DFT results

At the RPBE + harmonic transition-state theory on rescaled rev-vdW-DF2 geometries and vibrations level, migration of the O atom deeper into ZrSi2 at its Si-terminated (021) surface (a, b, c with c < a < b, 4.9 atoms of O per nm² adsorbed (3 per cell), weakest-bound atom's move from its most favourable surface site to its most favourable site at most 2.58 Å below the surface, the others remaining on the surface) (remark: not checked against measurements) shows a log10 k (k in s⁻¹) at 200 °C of -7.4, a log10 k (k in s⁻¹) at 300 °C of -3.8 and a log10 k (k in s⁻¹) at 400 °C of -1.3.